Rb2KGdI6 (C2), gadolinium-155 Mössbauer spectra; r2SCAN+rVV10; gadolinium isomer shift δ_IS (rel. to source in SmPd3 matrix) 0.54 mm/s; Mössbauer quadrupole coupling of gadolinium -1.09 mm/s; gadolinium electric field gradient (V_zz) -2.47 ×10²¹ V/m²; quadrupole asymmetry parameter for gadolinium 0.77